compound  method  remark  result
melt-quenched amorphous Zr-Ti-Si-O (cation ratio Zr:Ti:Si = 58:30:12)  r²SCAN+rVV10  a learned potential made the glass; this method failed its lab check; its conductivities tend to be low  Allen-Feldman thermal conductivity at 100 K 0.468 W m-1 K-1; Allen-Feldman thermal conductivity at 150 K 0.674 W m-1 K-1; Allen-Feldman thermal conductivity at 200 K 0.824 W m-1 K-1; Allen-Feldman thermal conductivity at 250 K 0.930 W m-1 K-1; Allen-Feldman thermal conductivity at 400 K 1.10 W m-1 K-1; Allen-Feldman thermal conductivity at 500 K 1.16 W m-1 K-1
amorphous Sb33Ge27Te40  r²SCAN+rVV10  a learned potential made the glass; this method failed its lab check; its conductivities tend to be low  Allen-Feldman thermal conductivity at 600 K 0.155 W m-1 K-1